DFT results

According to DFT-PBEsol, H substituting for O in Ni2InO4 [I41/amd] (1 in 16) has a ΔE$_{sub}$ of 2.6 eV. According to hybrid DFT (HSE06), a Hf-on-Sc substitution (next to 10 In and 2 Sc) in Sc-In compound Sc$_{3}$In$_{7}$ [#2] (1/9 substitution) has a ΔE$_{sub}$ of 0.7 eV. At the DFT (r2SCAN) level, a Cu-on-Zn substitution in ordered Mg$_{0.75}$Zn$_{0.25}$O [#215] (1/4 substitution) shows a ΔE$_{sub}$ of 2.9 eV. At the TM level, a Bi-on-Hf substitution in orthorhombic perovskite SrHfO$_{3}$ [#62] (1/8 substitution) (remark: doubtful: it includes the strain energy of another functional's geometry) shows a ΔE$_{sub}$ of 8.5 eV. At the DFT (r2SCAN) level, an In-on-Mg substitution in Ca-Mg-Ag compound Ca$_{4}$MgAg$_{5}$ [#123] (1/4 substitution) shows a ΔE$_{sub}$ of 0.0 eV. According to DFT-PBEsol, Cs substituting for Ba in rock-salt BaO [Fm-3m] (1 in 27) (remark: doubtful) has a ΔE$_{sub}$ of 3.6 eV. According to DFT (r2SCAN), a Se-on-As substitution (site 2 of 5) in InAl$_{5}$As$_{5}$Sb [#6] (1/20 substitution) has a ΔE$_{sub}$ of 0.6 eV. According to rVV10, a Ni-on-Hg substitution in cinnabar-type HgSe (1/12 substitution) has a ΔE$_{sub}$ of 0.8 eV. According to DFT (LDA), a Cd-on-Mg substitution in Mg-La compound Mg$_{3}$La$_{4}$ [#65] (1/12 substitution) (remark: doubtful: it includes the strain energy of another functional's geometry) has a ΔE$_{sub}$ of -0.5 eV. According to DFT (r2SCAN), Al substituting for Sn in Au8Sn [I4/mmm] (1 in 8) has a ΔE$_{sub}$ of -0.8 eV. At the hybrid DFT (HSE06) level, a Cs-on-Sr substitution (3-fold site) in Sr$_{2}$ZnAsBi [#2] (1/12 substitution) shows a ΔE$_{sub}$ of 2.6 eV. At the PBEsol+D3 level, a Pb-on-Hg substitution (site 2 of 4) in Hg$_{4}$BiS$_{2}$Cl$_{5}$ [#4] (1/8 substitution) (remark: doubtful: it includes the strain energy of another functional's geometry) shows a ΔE$_{sub}$ of -0.6 eV. According to DFT (r2SCAN), a Se-on-P substitution (site 5 of 5) in InGa$_{5}$P$_{5}$As [#8] (1/15 substitution) has a ΔE$_{sub}$ of 0.6 eV. According to DFT-PBEsol, a Zr-on-Hf substitution in ScHf$_{2}$Co$_{4}$Si$_{4}$ (scandium hafnium cobalt silicide) [#12] (1/6 substitution) has a ΔE$_{sub}$ of 0.0 eV. According to PET-OMat-S (machine-learned potential), Zr substituting for Sn in Au5Sn [R32] (1 in 4) has a ΔE$_{sub}$ of -1.6 eV. At the BEEF-vdW level, an In-on-Ti substitution (site 1 of 2) in NbTi$_{2}$Si$_{3}$C$_{6}$ [#156] (1/6 substitution) shows a ΔE$_{sub}$ of 2.3 eV. At the optB86b-vdW level, a Si-on-S substitution in tetragonal PtS (1/16 substitution) (remark: doubtful: it includes the strain energy of another functional's geometry) shows a ΔE$_{sub}$ of 1.8 eV. At the PBEsol+D3 level, Au substituting for Hg in Li2HgSnTe4 [I-42m] (1 in 4) (remark: doubtful: it includes the strain energy of another functional's geometry) shows a ΔE$_{sub}$ of 1.0 eV. At the r2SCAN+rVV10 level, a Bi-on-Te substitution (site 1 of 3) in Mo$_{2}$V$_{2}$S$_{5}$Te$_{3}$ [#156] (1/9 substitution) shows a ΔE$_{sub}$ of 1.0 eV. According to rVV10, a P-on-Se substitution (next to 3 Ti) in TiSn$_{2}$S$_{2}$Se$_{4}$ [#164] (1/16 substitution) (remark: doubtful) has a ΔE$_{sub}$ of 1.4 eV. At the hybrid DFT (HSE06) level, a Ge-on-Si substitution in SrCu$_{3}$Si$_{2}$ (strontium copper silicide) [#194] (1/12 substitution) shows a ΔE$_{sub}$ of -0.1 eV. According to DFT (r2SCAN), an Ag-on-In substitution (site 2 of 3) in Pt-In compound Pt$_{3}$In$_{2}$ [#194] (1/16 substitution) has a ΔE$_{sub}$ of 2.1 eV. At the WC level, a Pb-on-Al substitution (site 2 of 3) in InAl$_{3}$B$_{2}$As$_{6}$ [#1] (1/6 substitution) (remark: doubtful: it includes the strain energy of another functional's geometry) shows a ΔE$_{sub}$ of 2.1 eV. According to hybrid DFT (HSE06), a Ge-on-In substitution (10-fold site) in Ni-In compound NiIn$_{5}$ [#140] (1/20 substitution) (remark: doubtful: it includes the strain energy of another functional's geometry) has a ΔE$_{sub}$ of 0.4 eV.